1. tetragonal In2Ga2BAs5 (I-4m2, no. 119): GAM wavenumber of the lowest-lying optical phonon at the Brillouin zone centre (negative if imaginary) 42.98 1/cm
2. rhombohedral BaScSe2 (R-3m, no. 166): HSE06 wavenumber of the lowest-lying optical phonon at the Brillouin zone centre (negative if imaginary) 104.5 1/cm
3. tetragonal ZrW3Ge2 (I4mm, no. 107): PET-MAD-S 1.6 (machine-learned potential) (remark: doubtful: it relaxed to a cell whose proportions differ from the given one's by over 8%) wavenumber of the lowest-lying optical phonon at the Brillouin zone centre (negative if imaginary) 71.05 1/cm
4. Au2HgSnSSe3 (Cm): PET-OMAD-S (machine-learned potential) wavenumber of the lowest-lying optical phonon at the Brillouin zone centre (negative if imaginary) 28.02 1/cm
5. HfAl3 (Pm-3m), at 12 GPa: HSE06 wavenumber of the lowest-lying optical phonon at the Brillouin zone centre (negative if imaginary) 232.7 1/cm
6. cubic ordered Mg0.75Hg0.25Te (P-43m, no. 215), at a pressure of 4 GPa: r²SCAN wavenumber of the lowest-lying optical phonon at the Brillouin zone centre (negative if imaginary) 18.38 1/cm
7. hexagonal TaCuGe (P63/mmc, no. 194): HSE06 wavenumber of the lowest-lying optical phonon at the Brillouin zone centre (negative if imaginary) 76.77 1/cm
8. rhombohedral ordered In0.6Al0.4As0.2Sb0.8 (R3m, no. 160): r²SCAN wavenumber of the lowest-lying optical phonon at the Brillouin zone centre (negative if imaginary) 28.93 1/cm
9. rhombohedral Li2SnBr6 (R-3, no. 148), at a pressure of 4 GPa: r2SCAN+D3(BJ) wavenumber of the lowest-lying optical phonon at the Brillouin zone centre (negative if imaginary) 86.82 1/cm
10. trigonal Sc3Pt2 (P-3m1, no. 164): AM05 wavenumber of the lowest-lying optical phonon at the Brillouin zone centre (negative if imaginary) 96.44 1/cm
11. ferroelectric LiNbO3 (R3c, no. 161), +1% (11-20) biaxial strain, out-of-plane dimension fixed: HSE06 wavenumber of the lowest-lying optical phonon at the Brillouin zone centre (negative if imaginary) 150.7 1/cm
12. tetragonal WIr2Ni (I4/mmm, no. 139): HISS wavenumber of the lowest-lying optical phonon at the Brillouin zone centre (negative if imaginary) 121.2 1/cm
13. tetragonal SrPdAuSi2 (I-4m2, no. 119), [110] axis strained uniaxially by +1.2%: MACE-MPA-0 (machine-learned potential) wavenumber of the lowest-lying optical phonon at the Brillouin zone centre (negative if imaginary) 54.84 1/cm
14. tetragonal ZrVSn (P4/nmm, no. 129): LDA wavenumber of the lowest-lying optical phonon at the Brillouin zone centre (negative if imaginary) 79.67 1/cm
15. orthorhombic Mg3Rh2Cu (Cmmm, no. 65): r²SCAN wavenumber of the lowest-lying optical phonon at the Brillouin zone centre (negative if imaginary) 79.32 1/cm
16. monoclinic ordered Si0.5Ge0.375Sn0.125 (Cm, no. 8), biaxial ε∥ = -1%, (001) plane: r²SCAN wavenumber of the lowest-lying optical phonon at the Brillouin zone centre (negative if imaginary) 33.27 1/cm